Computed values

B2GP-PLYP-D3(BJ)//ωB97X-D3(BJ) predicts that the gas-phase dissociative ionization e⁻ + Al(vinyl) → Al⁺ + C2H3 + 2 e⁻ (remark: not checked against measurements) has a thermodynamic threshold (T = 0 K) of 9.29 eV.
ωB97M-V//ωB97X-D3(BJ) gives electron-impact ion-pair formation from gas-phase CoF(CO) producing CoF⁻ and CO⁺ (remark: not checked against measurements) a thermodynamic threshold (T = 0 K) of 14.46 eV.
r2SCAN-D4//ωB97X-D3(BJ) gives the gas-phase dissociative electron attachment e⁻ + GeMe3(NHMe) → GeMe2(NHMe) + CH3⁻ (remark: not checked against measurements) a thermodynamic threshold (T = 0 K) of 3.12 eV.
ωB97M-V//ωB97X-D3(BJ) gives OH⁻ formation from gaseous SO(OH)2 by electron-induced ion-pair dissociation, leaving SO(OH)⁺ (parent molecule: sulfurous acid) (remark: not checked against measurements) a thermodynamic threshold (T = 0 K) of 10.18 eV.
r2SCAN-D4//ωB97X-D3(BJ) predicts that the gas-phase dissociative ionization e⁻ + GeH3(OtBu) → GeH3⁺ + OtBu + 2 e⁻ (remark: not checked against measurements) has a thermodynamic threshold (T = 0 K) of 11.63 eV.
PBE0-D3(BJ)//ωB97X-D3(BJ) predicts that the gas-phase ion-pair formation e⁻ + CuH(acac) → CuH⁺ + acac⁻ + e⁻ (acac: acetylacetonato) (remark: not checked against measurements) has a thermodynamic threshold (T = 0 K) of 9.31 eV.
ωB97M-V//ωB97X-D3(BJ) gives the Si(OH)⁺ + OH + 2e⁻ channel in electron ionization of gas-phase Si(OH)2 (remark: not checked against measurements) a thermodynamic threshold (T = 0 K) of 11.84 eV.
B2GP-PLYP-D3(BJ)//ωB97X-D3(BJ) predicts that the gas-phase dissociative electron attachment e⁻ + FeI2(CO) → FeI(CO)⁻ + I (remark: not checked against measurements) has a thermodynamic threshold (T = 0 K) of 0.89 eV.
CCSD(T)//ωB97X-D3(BJ) predicts that the CF2⁺ + CH2F + 2e⁻ channel in electron ionization of gas-phase CH2FCF2 (parent molecule: 1,1,2-trifluoroethyl radical) (remark: not checked against measurements) has a thermodynamic threshold (T = 0 K) of 13.75 eV.
B2GP-PLYP-D3(BJ)//ωB97X-D3(BJ) gives Nb(O)H⁺ formation from gas-phase Nb(O)H2 (e⁻ + Nb(O)H2 → Nb(O)H⁺ + H + 2e⁻) (remark: not checked against measurements) a thermodynamic threshold (T = 0 K) of 10.36 eV.
B2GP-PLYP-D3(BJ)//ωB97X-D3(BJ) predicts that the RuOF2⁻ + F dissociation channel of electron attachment to an isolated RuOF3 molecule (remark: not checked against measurements; spin-contaminated) has a thermodynamic threshold (T = 0 K) of 0.57 eV.
CCSD(T)//ωB97X-D3(BJ) predicts that the WFCl2⁻ + F dissociation channel of electron attachment to an isolated WF2Cl2 molecule (remark: not checked against measurements; a ground state's spin is unsure) has a thermodynamic threshold (T = 0 K) of 3.42 eV.